amorphous Al₂O₃ with 7.2 OH/nm², reaction O-H* + MoOF4 → O-MoOF3* + HF at a full inhibitor layer of aniline (bound by aniline + OH* → C6H6N* + H2O; 4.5 per nm²), 10 Pa gas pressure, 1.11 nm² cell | transition-state theory on r2SCAN+rVV10 (remark: not checked against measurements; from a constrained structure, not a true saddle; one patch of a glass that a learned potential made; the slab has a lower form; the true top may be higher; with estimated vibrations) | log10 of the prefactor of the reaction from the adsorbed state in s⁻¹ (400 °C) 11.1 | log10 of the rate constant of the reaction from the adsorbed state in s⁻¹ (400 °C) -1.0
isolated system of one neutral beryllium atom and one neutral bismuth atom, lowest state found, referenced to the free atoms | scalar-relativistic r2SCAN (remark: not checked against measurements) | interaction energy (0.15 Å apart) 9532.6 eV | interaction energy (0.2 Å apart) 5327.3 eV | interaction energy (0.25 Å apart) 3323.0 eV | interaction energy (0.3 Å apart) 2205.7 eV | interaction energy (0.35 Å apart) 1513.4 eV | interaction energy (0.4 Å apart) 1070.0 eV
amorphous In-Ga-O with In:Ga = 1:5, Ga atom (bonded to 4 O at 1.82 to 1.88 Å), no defects, quench #2 | HSE06 on r2SCAN geometries (remark: such values missed their lab check; a learned potential made the glass) | quadrupole coupling C_Q of ⁷¹Ga -13.8 MHz
amorphous SiO2 with 4.1 OH per nm², reaction O-H* + Hf(NEtMe)4 → O-Hf(NEtMe)3* + HNEtMe (Hf(NEtMe)4 = tetrakis(ethylmethylamido)hafnium) at a full inhibitor layer of trimethoxy(propyl)silane (bound by Si(nPr)(OMe)3 + H* → SiC5H13O2* + CH4O; 2.8 per nm²), less one molecule per cell,, 1.45 nm² cell, gas at 10 Pa | transition-state theory on ωB97M-V//r2SCAN+rVV10 (remark: not checked against measurements; crowded by its periodic images; from a constrained structure, not a true saddle; one patch of a glass that a learned potential made; the slab has a lower form; with estimated vibrations) | Arrhenius activation energy of the reaction from the adsorbed state (250 °C) 0.25 eV | log10 of the rate constant of the reaction from the adsorbed state in s⁻¹ (250 °C) 6.3
wurtzite GaN alloyed with Ca and Zr at 8.33% and 8.33% of the cation sites, respectively, (0001) film, -2% biaxial strain, one Ga₄₀Ca₄Zr₄N₄₈ SQS | DFT-r2SCAN (remark: not checked against measurements) | electromechanical coupling kt² 1.3 %
gas-phase ligand exchange between WOCl₄ and AlH₃ to form WH(O)Cl₃ and AlH₂Cl | PW6B95-D3(BJ)//ωB97X-D3(BJ) (ωB97X-V for some structures) (remark: not checked against measurements) | transition-state enthalpy at 298 K (relative to the separated reactants, singlet path, step 2 of 2) -85.1 kJ/mol
conversion of the ring species cyclo[C(CH)CHCHCHCH]* to cyclo[C(C)CHCHCHCH]* with release of H* onto Ir(111) | rev-vdW-DF2 (remark: not checked against measurements) | reaction energy (each species adsorbed separately) 0.02 eV
reaction C₂H₅F(g) → CH₃CHF(g) + H(g), parent molecule: fluoroethane | B2GP-PLYP-D3(BJ)//ωB97X-D3(BJ) (remark: not checked against measurements) | bond dissociation energy at 0 K 4.11 eV